First-principles data

Formula, Symmetry, Case, Functional, Remark, Result
Cl substituting for Al at the coincidence interface of Al3Sc(111) with Ti(0001), -, "most stable site, one solute atom per 0.87 nm², matched at 1:4 surface cells, rotated by 0°, Ti strained by -1.6% and -1.6%", r2SCAN, "an idealized interface, with no sites tried inside the Ti", shortest Cl-Ti distance from the solute 2.40 Å; shortest Cl-Sc distance from the solute 2.86 Å; shortest Cl-Al distance from the solute 2.96 Å; Hirshfeld-projected local moment on the Cl impurity atom 0.00 μB; V_Voronoi of the Cl solute 17.5 Å^3
isolated neutral Co–Kr diatomic system, -, lowest-energy spin-unrestricted solution found, scalar-relativistic CCSD(T), unlike r2SCAN's, net number of unpaired electrons at 0.4 Å 1
free-electron attachment to vapor-phase ClNO2 releasing one oxygen atom and leaving ClNO⁻ as a loosely bound adduct of its fragments, -, -, r2SCAN-D4//ωB97X-D3(BJ), not checked against measurements, thermodynamic threshold (T = 0 K) 1.27 eV
amorphous InGaZnO4, -, "O atom (bonded to 1 In and 3 Zn; 3.56 Å from the defect) at interstitial H (charge -1; as a hydroxyl; nearest metals Ga at 2.7 Å, In at 2.8 Å, In at 2.8 Å, Zn at 2.9 Å and In at 2.9 Å)", r2SCAN, "not checked against measurements; a learned potential made the glass; it may ionize in a larger cell; metals trap two of the electrons, and in HSE06 such forms are almost never as stable as charge +1; without the cell's charged background, about 0.2 eV higher per unit of positive charge; with the core hole its sign may differ", "O 1s binding energy shift in the initial-state approximation, relative to the O mean in the pristine film -0.15 eV; initial-state O 1s core-level binding energy shift relative to the same atom in the defect-free structure -0.18 eV"
wurtzite AlN with 8.33% Sc on the cation sublattice, -, "fully relaxed, single Al44Sc4N48 SQS", r2SCAN+rVV10, -, theoretical density 3.310 g/cm3; effective polar phonon frequency for E ⊥ c 661 cm^-1; effective polar phonon frequency along c 588 cm^-1
Si44O66 model of amorphous SiOₓ with x = 1.5, -, "reaction Si-Si + NH3 → Si-NH2 + H-Si of one molecule with one Si-Si bond, at one 2.33 Å bond picked as typical, with the attacked Si bonded to 3 O and 1 Si, and the leaving Si to 1 O and 3 Si at angles of 104°, 108° and 114° to the bond, at the transition state", r2SCAN+rVV10, the glass is a bond-switching model; other bonds change too; the highest of 2 saddles, imaginary frequency ωi of the unstable mode in an otherwise rigid glass 794 cm^-1; distance between the attacked and leaving Si atoms 2.34 Å; internuclear distance r between the attacked silicon and the nitrogen of the attacking molecule 1.91 Å; distance of the transferred hydrogen atom from the molecule's nitrogen atom 1.71 Å; distance between the leaving Si and the transferred H 1.64 Å
polar orthorhombic (Pca21) ZrO2 with Pb on 3.12% of the cation sites and compensating vacancies on 1.56% of the O sites, -, "stress-free, one quasi-random Zr31PbO63 cell, uniform polarization reversal through the tetragonal structure", r2SCAN+rVV10, not checked against measurements, polarisation switching barrier 46.2 meV per formula unit; E_reversed − E_initial (dopants fixed in place) 39.1 meV per formula unit; half the switched polarization along c 47.5 μC/cm²
additional sodium atom in the amorphous La2Si2O7 matrix, -, "charge state +1, averaged over cells", HSE06 on r2SCAN geometries, not checked against measurements; a learned potential made the glass, diffusion barrier for 10 Å of travel starting at the global-minimum site 1.88 eV
adsorbate-free CoSi2(111) cut to expose an intact Si-Co-Si sandwich layer, -, "B atom (in B2H5; bonded to 4 H and B) of reacted B2H6 (split into B2H5 (on Co and Si) and H (on Co)), at a coverage of 0.91/nm²", PBEsol ΔSCF on r2SCAN+rVV10 geometries, not checked against measurements; other products may be lower, chemical shift of the boron 1s binding energy relative to B with 4 H and one B as neighbours in B2H6 vapour after adding the work function of the surface without adsorbate -2.24 eV
quartz (SiO2), "P3221, no. 154", "sulfur atom occupying an oxygen lattice site complexed with a magnesium atom occupying a silicon lattice site, charge +2, atom: Mg with 4 O at 1.88 to 2.10 Å and 1 Si at 2.62 Å, part of the defect", r2SCAN ΔSCF, "such values missed their lab check, which had only other elements; the frozen core may make Mg's shifts 10 to 20% too large", "Mg 2p binding energy minus that of magnesium substituting for silicon in charge state -2 7.22 eV; initial-state component of the Mg 2p XPS chemical shift, referenced to magnesium substituting for silicon in the -2 charge state 7.12 eV; final-state contribution to the Mg 2p core-level shift relative to Mg on the Si site in charge state -2 0.10 eV"
"surface reaction AlH(CH3)2I_ads → AlH(CH3)I_ads + CH3_ads on Al3Ta(110), Al termination", -, -, optB88-vdW//rev-vdW-DF2, this method puts whole depositions too far uphill, ΔrE for separately adsorbed species -0.28 eV
Al, "Fm-3m, no. 225", "free-standing (111) nanofilm (thickness 2.3 nm), 10 monolayers", PBEsol on rescaled r2SCAN geometries, -, "electronic density of states at the Fermi energy, N(EF) 0.389 states/(eV atom)"
bare amorphous HfO2 surface, -, "etch step *OH + *OH → *O + H2O(g) (H2O forming from OH and a neighbouring OH; once the site has reacted with 2 HBr), surface unit cell of 1.19 nm²", RPBE//r2SCAN+rVV10, not checked against measurements; one patch of a glass that a learned potential made, desorption energy (E_des) of the gas-phase product 0.70 eV
"AlMe3 adsorbed on InP(100)-(2×2), ending in P dimers with one H each", -, "coverage 0.72 per nm², reacted: split into AlC2H6 (on P) and CH3 (on P), 1 Al-C bond opened", RPBE-D3//r2SCAN+rVV10, "not checked against measurements; counts from the monomer, though the vapour can be largely dimers; other products may be lower", adsorption energy of the reacted state relative to the gas-phase molecule (negative if exothermic) -1.91 eV
"hydroxylated α-Al2O3(0001), with 15.3 bridging OH per nm²", -, "Cl atom (in Cl5Si2; bonded to Si; accepting an H bond from O; Cl-Si 2.19 Å; one of 3 alike) of the adsorbed product of the step O-H* + Si2Cl6 → O-Si(SiCl3)Cl2* + HCl (SiCl3 = trichlorosilyl), coverage 0.73 per nm²", r2SCAN on r2SCAN+rVV10 geometries, the product may have lower forms, ground-state partial charge on Cl from Bader analysis -0.75 e; q_Bader(Cl) with the core hole (hole charge included) -0.01 e; Bader electrons gained by the adsorbate upon core-hole creation (overestimates the charge transfer) 0.15; CLS_max − CLS_min for Cl 2p3/2 over like atoms (initial state) 0.50 eV
freestanding (-111)-oriented monoclinic Hf0.5Zr0.5O2 (P21/c) thin film with a thickness of 8 cation layers, -, "4 H2O adsorbed on each side of the slab per 44 Å² cell, alternating Hf and Zr cation planes", r2SCAN+rVV10, not checked against measurements; some molecules are loosely bound and turn easily; sensitive to the arrangement of H, "interplanar spacing of cation planes 1 and 2, indexed from the surface with the higher vacuum energy level 3.140 Å; interplanar spacing of cation planes 2 and 3, indexed from the surface with the higher vacuum energy level 3.149 Å; interplanar spacing of cation planes 3 and 4, indexed from the surface with the higher vacuum energy level 3.149 Å; interplanar spacing of cation planes 4 and 5, indexed from the surface with the higher vacuum energy level 3.148 Å; interplanar spacing of cation planes 5 and 6, indexed from the surface with the higher vacuum energy level 3.149 Å; interplanar spacing of cation planes 6 and 7, indexed from the surface with the higher vacuum energy level 3.149 Å"
"(Zn, Ti)-codoped w-GaN with Zn on 4.17% and Ti on 4.17% of cation sites", -, "0 GPa, one Ga44Zn2Ti2N48 quasirandom supercell, spatially uniform +P to −P switching through P6_3/mmc", LDA, the same calculation in r2SCAN+rVV10 missed its lab check; real films switch at far lower fields, "intrinsic coercive field from max. dE/dP along the path, forward switching 37.6 MV/cm; intrinsic coercive field from max. dE/dP along the path, backward switching 36.8 MV/cm"
AlN(10-10) + 6.5 Cl/nm² (adsorbed on the bare surface), -, "reaction HCl(g) → Cl(surface) + 1/2 H2(g), surface unit cell of 0.93 nm²", r2SCAN+rVV10, "not checked against measurements; a rebuilt layer, which a real surface needn't reach", ΔEr averaged over coverage from 0 to this value -1.39 eV
bare NiAl(110), -, "N atom (bonded to 2 C and Si, and to Al of the surface) of intact adsorbed SiH3(NMe2), coverage 1.08 per nm²", r2SCAN on r2SCAN+rVV10 geometries, -, ground-state partial charge on N from Bader analysis -1.62 e; q_Bader(N) with the core hole (hole charge included) -1.38 e; Bader electrons gained by the adsorbate upon core-hole creation (overestimates the charge transfer) 0.59
isolated neutral F–Tl diatomic system, -, "lowest-lying state found, measured from the free-atom dissociation limit", scalar-relativistic LDA, not checked against measurements, interaction energy at a separation of 0.6 Å 623.6 eV; interaction energy at a separation of 0.7 Å 361.8 eV; interaction energy at a separation of 0.8 Å 217.6 eV
bare W(110), -, "reaction [Cl]* + Hf(NMe2)4 → NMe2* + [Cl]Hf(NMe2)3 (Hf(NMe2)4 = tetrakis(dimethylamido)hafnium) at a full inhibitor layer of chlorotrimethylsilane (bound by SiMe3Cl → SiC3H9* + Cl*; 2.0 per nm²), 1.48 nm² cell, gas at 10 Pa", transition-state theory on r2SCAN+rVV10, "not checked against measurements; from a constrained structure, not a true saddle; with estimated vibrations", "log10 of the net rate per site in s⁻¹ at 150 °C, ignoring competing reactions -10.1; log10 of the net rate per site in s⁻¹ at 250 °C, ignoring competing reactions -9.4; log10 of the net rate per site in s⁻¹ at 350 °C, ignoring competing reactions -9.0"
the gas-phase dissociative ionization e⁻ + ZrCl3(NC4H8) → ZrCl3 + NC4H8⁺ (rearranged) + 2 e⁻, -, ligand: pyrrolidino, r2SCAN-D4//ωB97X-D3(BJ), not checked against measurements, thermodynamic threshold (T = 0 K) 9.04 eV
Al substituting for Co at the coincidence interface of Si-terminated CoSi2(111) with Ti(0001), -, "one solute atom per 0.86 nm², matched at 7:12 surface cells, rotated by 10.9°, Ti strained by -2.2% and -2.2%", RPBE, "the same calculation in r2SCAN missed its lab check; an idealized interface, with no sites tried inside the Ti; the partner has distorted; the fracture surfaces are metastable; the interface was relaxed in a higher electronic state; the conductor would break within itself first", "free-surface minus interface segregation energy per solute atom (Rice-Wang, negative = embrittling), with the solute on the CoSi2 fracture surface -1.05 eV"
decomposition of adsorbed Zn(C2H5)2 to adsorbed Zn(C2H5) and adsorbed C2H5 on Mo(110) with 14.3 preadsorbed Zn atoms per nm², -, 1.12 nm² surface supercell, rev-vdW-DF2, this method missed its lab check on clean surfaces' barriers, reaction barrier measured from the adsorbed reactant 0.13 eV; energy of the activated complex relative to the reactant in the gas phase -0.51 eV; difference in gas-referenced transition-state energy between the covered and clean surfaces (covered − clean) 1.14 eV